First-principles data

According to PBEsol, planar-constrained hexagonal h-AlN with 16.7% of the cations replaced by Zn and 16.7% by Hf (lattice-matched in plane to wurtzite (0001), biaxially strained by +1%, one SQS supercell (Al32Zn8Hf8N48)) (remark: not checked against measurements) has an energy relative to the wurtzite film of 224.0 meV per formula unit.

According to LDA, planar-constrained hexagonal h-AlN with 16.7% of the cations replaced by Mg and 16.7% by Si (lattice-matched in plane to wurtzite (0001), biaxially strained by +2%, one SQS supercell (Al32Mg8Si8N48)) (remark: not checked against measurements) has an energy relative to the wurtzite film of 263.0 meV per formula unit.

At the PBEsol level, planar-constrained hexagonal h-AlN with 16.7% of the cations replaced by Ca and 16.7% by Si (lattice-matched in plane to wurtzite (0001), biaxially strained by -2%, one SQS supercell (Al32Ca8Si8N48)) (remark: not checked against measurements) shows an energy relative to the wurtzite film of 538.2 meV per formula unit.

At the r2SCAN level, layered hexagonal (held flat) ZnO with Be on 8.33% of the cation sites (clamped to the wurtzite phase's (0001) plane at 0% biaxial strain, one quasi-random Zn44Be4O48 cell) (remark: not checked against measurements) shows an energy relative to the wurtzite film of 239.6 meV per formula unit.

At the r2SCAN+rVV10 level, layered hexagonal (held flat) AlN with O on 6.25% of anion sites and compensating vacancies on 2.08% of cation sites (clamped to the wurtzite phase's (0001) plane at +1% biaxial strain, Al47N45O3 cell) (remark: not checked against measurements) shows an energy relative to the wurtzite film of 330.2 meV per formula unit.

According to LDA, layered hexagonal (held flat) AlN with Ca on 16.7% of the cation sites and Ti on 16.7% of the cation sites (clamped to the wurtzite phase's (0001) plane at -3% biaxial strain, one quasi-random Al32Ca8Ti8N48 cell) (remark: not checked against measurements) has an energy relative to the wurtzite film of 510.9 meV per formula unit.

According to HSE06 on r2SCAN+rVV10 geometries, planar-constrained hexagonal h-GaN with 16.7% of the cations replaced by Ca and 16.7% by Si (lattice-matched in plane to wurtzite (0001), biaxially strained by -2%, one SQS supercell (Ga32Ca8Si8N48)) (remark: not checked against measurements) has an energy relative to the wurtzite film of 522.2 meV per formula unit.

At the HSE06 on r2SCAN+rVV10 geometries level, planar-constrained hexagonal h-GaN with 8.33% of the cations replaced by Zn and 8.33% by Si (lattice-matched in plane to wurtzite (0001), biaxially strained by -2%, one SQS supercell (Ga40Zn4Si4N48)) (remark: not checked against measurements) shows an energy relative to the wurtzite film of 648.6 meV per formula unit.

At the r2SCAN level, planar-constrained hexagonal h-AlN with 8.33% of the cations replaced by Ca and 8.33% by Hf (lattice-matched in plane to wurtzite (0001), biaxially strained by -3%, one SQS supercell (Al40Ca4Hf4N48)) (remark: not checked against measurements) shows an energy relative to the wurtzite film of 585.9 meV per formula unit.

At the r2SCAN+rVV10 level, planar-constrained hexagonal h-GaN with 16.7% of the cations replaced by Ca and 16.7% by Hf (lattice-matched in plane to wurtzite (0001), biaxially strained by 0%, one SQS supercell (Ga32Ca8Hf8N48)) (remark: not checked against measurements) shows an energy relative to the wurtzite film of 331.8 meV per formula unit.